r2SCAN meta-GGA predicts that Pd2Ag3Au6 (C2/m, no. 12) has a ρλ along the worst axis of 13.4 ×10⁻¹⁶ Ω m².

r2SCAN meta-GGA predicts that Sr2Pt4Ge3Si (P-4m2, no. 115) has a ρλ along the worst axis of 53.1 ×10⁻¹⁶ Ω m².

r2SCAN meta-GGA predicts that Mg2ZnGa3 (Fmmm, no. 69) has a ρλ along the worst axis of 13.6 ×10⁻¹⁶ Ω m².

r2SCAN+rVV10 predicts that RuS (P4/nmm, no. 129) has a ρλ along the worst axis of 97.2 ×10⁻¹⁶ Ω m².

r2SCAN+rVV10 predicts that Ba4Zn3 (I4/mmm, no. 139) has a ρλ along the worst axis of 61.7 ×10⁻¹⁶ Ω m².

r2SCAN meta-GGA predicts that MgNiGe3 (Cmmm, no. 65) has a ρλ along the worst axis of 51.2 ×10⁻¹⁶ Ω m².

r2SCAN meta-GGA predicts that Y4Al2P (C2/m, no. 12) has a ρλ along the worst axis of 40.5 ×10⁻¹⁶ Ω m² and a current spin polarization of 28 %.

r2SCAN+rVV10 predicts that BiHfTe (R-3m, no. 166) has a ρλ along the worst axis of 79.7 ×10⁻¹⁶ Ω m².